cuprite dicopper oxide, substitutional Ti impurity at the Cu site by r²SCAN → r_min(Ti–O), charge state q = 0 1.78 Å, Ti off-site displacement, q = 0 0.65 Å
wurtzite zinc(II) oxide, substitutional Ba impurity at the Zn site, neutral, 1e20 defects/cm³ by PBEsol (partly with r2SCAN force constants) + T-matrix and Boltzmann transport (remark: the same calculation in r2SCAN missed its lab check) → ⟨τph-def⁻¹⟩ at 1.5 THz (IFC perturbation only) 29 ns⁻¹, ⟨τph-def⁻¹⟩ at 2 THz (IFC perturbation only) 140 ns⁻¹, ⟨τph-def⁻¹⟩ at 3 THz (IFC perturbation only) 58 ns⁻¹, ⟨τph-def⁻¹⟩ at 4 THz (IFC perturbation only) 36 ns⁻¹
reaction Mo(CH2CHCH2)Cp(CO)2* → Mo(cyclo[CCHCHCHCH])(CH2CHCH2)(CO)2* + H* on Mo(321) precovered with 10.8 NH per nm², 1.67 nm² cell by rev-vdW-DF2 (remark: this method missed its lab check on clean surfaces' barriers; an adsorbed state may be short-lived; it may split as it lands; the barrier may be far too high, as the top wasn't joined to the reactant; no saddle, as the path falls straight to the products) → energy of the highest point on the proposed path relative to the adsorbed reactant 0.69 eV
polar o-Hf0.5Zr0.5O2(001) (space group Pca2_1) between ZrN(001) electrodes in short circuit, 8 cation planes thick, ordered alloy, rock-salt ZrN strained to fit the film, abrupt single-domain model, polarization counted from cubic fluorite, polarized from bottom to top, with one O moved from the film's outermost layer into the electrode at the top interface, one per 53 Å², neutral cell by r2SCAN+rVV10 (remark: not checked against measurements) → number of electrons donated by the defect to the bottom electrode's own atoms (Bader analysis) 0.04, Bader electron transfer from the defect to the top electrode atoms -0.77, Bader charge on the moved O atom -1.32 e, moved O depth into the electrode from its first metal plane 0.99 Å
orthorhombic yttrium trifluoride (Pnma, no. 62), substitutional Ni impurity at the Y site by DD-RSH-CAM (remark: this charge state isn't settled) → r_min(Ni–F), charge state q = +3 1.71 Å, Ni off-site displacement, q = +3 0.70 Å, r_min(Ni–F), charge state q = +1 1.83 Å, Ni off-site displacement, q = +1 0.65 Å, r_min(Ni–F), charge state q = 0 1.84 Å, Ni off-site displacement, q = 0 0.62 Å
amorphous GeSe, one N2 molecule, at one cell's bottleneck, in a ring of 8 Ge and 7 Se atoms, centred 2.31 Å from the nearest atom of the undisturbed glass, closest contact N to Ge 2.74 Å by rev-vdW-DF2 on r2SCAN+rVV10 geometries (remark: not checked against measurements; a learned potential made the glass; bonds of the glass change; a lower path may be missing) → permeation barrier (highest point on the lowest-barrier path through the glass, relative to the free gas) 1.97 eV, ETS − E_min for diffusion (TS: highest point of the easiest path through the glass, min: lowest-energy site) 1.42 eV
CuAu-ordered GaAlAs2 (P-4m2, no. 115), substitutional Ni impurity at the Al site, an ordered alloy by DD-RSH-CAM (remark: this method missed its lab check) → maximum stable charge state 0.00 e, lowest stable charge state -1 e
bare TiN(100), Si atom (in SiH3; bonded to 3 H, and to 2 Ti of the surface) of the adsorbed product of the step Si2H6 → SiH3* + SiH3*, coverage 0.86 per nm² by r2SCAN ΔSCF on r2SCAN+rVV10 geometries (remark: not checked against measurements; the product may have lower forms) → vacuum-referenced Si 2p3/2 binding-energy shift (work function of the adsorbate-free surface added) vs. gas-phase Si2H6 (Si bonded to 3 H and Si) -3.94 eV, Si 2p3/2 BE shift due to initial-state effects (reference: Si attached to 3 H and one other Si in an isolated Si2H6 molecule, after addition of the work function of the surface without adsorbate) -1.35 eV, final-state term of the Si 2p3/2 CLS (ref. Si bound to 3 H and Si in Si2H6 gas, adsorbate-free surface WF added) -2.59 eV
dissociation of adsorbed CH3OH into CH3O* and H* on Al-terminated NiAl(100) by harmonic transition-state theory on RPBE//rev-vdW-DF2 → log10 of the forward rate constant in s⁻¹ at 200 °C 11.2, log10 of the forward rate constant in s⁻¹ at 300 °C 11.5, log10 of the forward rate constant in s⁻¹ at 400 °C 11.8, log10 kb (s⁻¹ per site, unit coverages) at 300 °C -1.0, log₁₀ of the surface reaction probability per collision from the gas phase at 300 °C -0.7
methylcyclopentadienyl (MeCp) adlayer on the (100) face of iridium, 1.19 nm² cell by rev-vdW-DF2 → φ (coverage 0.8 nm⁻²) 4.80 eV, Δq_Bader per adsorbate (mean, negative for electron gain) at 0.8 nm⁻² -0.11 e, φ (coverage 1.7 nm⁻²) 4.21 eV, Δq_Bader per adsorbate (mean, negative for electron gain) at 1.7 nm⁻² -0.19 e, φ (coverage 2.5 nm⁻²) 3.85 eV, Δq_Bader per adsorbate (mean, negative for electron gain) at 2.5 nm⁻² -0.28 e
pristine β-Ga2O3(010), Cl atom (bonded to Ga of the surface) of reacted SiH2Cl2 (split into SiH2 (on O) and 2 × Cl (on Ga)), coverage 0.73 per nm² by PBEsol ΔSCF on r2SCAN+rVV10 geometries (remark: its lab check passed, but had no case like this; the surface is metastable, as it has a lower form; other products may be lower) → Cl 2p3/2 BE (vs. E_vac of the adsorbate-free surface, one-point calibration to experiment) 204.49 eV
an extra V atom in amorphous Pd80Si20, relaxed from the largest voids, mean over sites by r²SCAN (remark: this method missed its lab check; a learned potential made the glass; single hops understate the barrier to diffusion) → Em of the easiest single hop 0.91 eV
HZO (Pc, no. 7), complex formed by a substitutional La impurity at the Hf site and a substitutional Y impurity at the Hf site, polar orthorhombic phase, Hf and Zr in alternate (001) planes, charge -1, spin 1/2, about C1 symmetry, nucleus: Hf with 7 O at 2.05 to 2.19 Å, 3.12 Å from the atom with the most spin by HSE (remark: this charge is never the stable one) → net unpaired spin inside the atomic Voronoi polyhedron -0.006 electrons, d-orbital spin population in the atom's PAW sphere -0.005 electrons
InN (11-20) surface, otherwise clean, reaction NH3(g) + Cl* → NH2* + HCl(g) (exchange with a surface group; the molecule's H atom bonds to the surface group's Cl atom, and the rest of the molecule stays on the surface) at a surface In atom, a neighbouring N bears H, 1.40 nm² cell by RPBE//r2SCAN+rVV10 (remark: not checked against measurements; no saddle was found; the reference surface relaxed to a lower form; the surface rearranged as it relaxed) → activation energy from the adsorbed state 2.42 eV
Si3N4 capped with SiO2, O atom (bonded to 1 Si at 1.64 Å and 1 As at 1.83 Å with an angle of 110°; bonded to the added As; 0.9 Å into the amorphous Si3N4 from the interface) at a Si dangling bond (backed by two N and one O) with As in place of the Si (charge -1; spin moment 1 μB; 0.1 Å into the amorphous Si3N4 from the interface) in a stack by HSE06 ΔSCF (remark: atoms' shifts narrowly missed their lab check; one small model of the interface; the mean of any spin-split line) → ΔBE (O 1s, same atom, with defect minus without) -1.57 eV
amorphous In-Ga-Zn oxide (In:Ga:Zn = 2:3:1), O atom (bonded to 1 In and 2 Ga; 3.23 Å from the defect) at an O vacancy holding two H (charge +2; as one H on metal and a hydroxyl; the missing O was bonded to 2 In and 2 Ga; nearest metals Ga at 1.9 Å, Ga at 2.4 Å, In at 2.5 Å, In at 3.0 Å and In at 3.4 Å) by r²SCAN (remark: not checked against measurements; a learned potential made the glass; without the cell's charged background, about 0.2 eV higher per unit of positive charge; with the core hole its sign may differ) → O 1s XPS binding energy shift (initial-state approximation) referenced to the mean of all O sites in the defect-free film 0.20 eV, O 1s BE shift (initial state only, same atom, defective minus pristine) 0.02 eV
the reaction CH3CHCH2* → CH3CCH2* + H* on Al/Cu-terminated η2-CuAl(001) (axes b < c < a) by rev-vdW-DF2 → transition-state C–H bond length for the bond being broken 1.96 Å, magnitude of the imaginary frequency at the transition state in the rigid-slab approximation 493 cm^-1, net Bader charge on the adsorbate in the activated complex -1.54 e, ZPE difference between transition state and initial state -0.17 eV
amorphous In2O3 (a-In2O3), In atom (bonded to 4 O; to 5 O without the defect; 3.61 Å from the defect) at an O vacancy holding one H (charge -1; as H on metal; the missing O was bonded to 3 In; nearest metals In at 1.7 Å, In at 1.9 Å, In at 2.2 Å, In at 3.3 Å and In at 3.7 Å) by HSE06 on r2SCAN geometries (remark: such values missed their lab check, which had only other elements; a learned potential made the glass; the structure isn't a minimum in HSE06; it may ionize in a larger cell; metals trap two of the electrons, and in HSE06 such forms are almost never as stable as charge +1) → nuclear quadrupole interaction constant C_Q(¹¹⁵In) -346 MHz
amorphous In-Ga oxide (In:Ga = 2:1), In atom (with a share of the trapped electrons; neighbours O at 2.05, 2.20, 2.28 and 2.52 Å; nearest metal In at 2.97 Å; 1.61 Å from the defect) at an O vacancy with one H 4.1 Å away (charge -1; as H on metal; the missing O was bonded to 1 In and 2 Ga; the metals nearest to the vacant site are In at 1.6 Å, In at 1.6 Å, In at 2.9 Å, In at 3.2 Å and Ga at 3.5 Å) by r²SCAN (remark: a learned potential made the glass; metals trap two of the electrons, and in HSE06 such forms are almost never as stable as charge +1) → ns(defect) − ns(no defect) within the same atom's sphere 0.12
hexagonal La2O3 (P-3m1), N on O's site, charge +4, at a 4-fold site of O, C1 but nearly Cs symmetry, local vibrational mode: the highest of 3 by r²SCAN (remark: its lab check passed, but had no case like this) → ω_harm 1079 cm^-1, ν̃_harm (¹⁴N → ¹⁵N at the defect's N) 1058 cm^-1
wurtzite GaN with Be on 16.7% of the cation sites and Hf on 16.7% of the cation sites, stress-free, one quasi-random Ga32Be8Hf8N48 cell by GGA-PBEsol (remark: not checked against measurements) → piezoelectrically stiffened longitudinal sound velocity along the c axis 6.62 km s⁻¹
the intermediate in the aqueous cleavage of the Si-C bond of Si(OH)3-CH2F (a cluster model of a low-k film, as made or after a plasma) by OH⁻, 3 further explicit waters, etchant at 1 mol/L, associative path; at this point: adduct by ωB97M-V/SMD//B3LYP-D4 → Wiberg bond index of the Si–C bond to the leaving group 0.70, intrinsic atomic orbital (IAO) charge on the Si center 1.77 e, charge of the departing C atom in the intrinsic atomic orbital basis -0.39 e
cubic scandium mononitride (Fm-3m, no. 225), in tension along [110], other stresses relaxed by r²SCAN → Cauchy stress at 1% tensile strain 3.97 GPa, Cauchy stress at 2.5% tensile strain 9.52 GPa, Cauchy stress at 5% tensile strain 17.7 GPa
orthorhombic Hf0.5Zr0.5O2(100) on amorphous SiO2, O atom (bonded to 2 Zr at 2.01 to 2.25 Å and 1 Hf at 2.08 Å; 2.4 Å from the defect's centre; 3.1 Å into the orthorhombic Hf0.5Zr0.5O2 from the interface) at an O vacancy (charge +2; 4.5 Å into the orthorhombic Hf0.5Zr0.5O2 from the interface) in a stack by PBEsol ΔSCF on HSE06 geometries (remark: atoms' shifts narrowly missed their lab check; one small model of the interface; the alloy is an ordered stand-in; includes a wider rearrangement of the stack) → ΔBE (O 1s, same atom, with defect minus without) 0.69 eV, initial-state O 1s binding energy shift relative to the same atom in the defect-free structure 0.66 eV, final-state relaxation contribution to the O 1s BE shift vs. the same atom with no defect 0.03 eV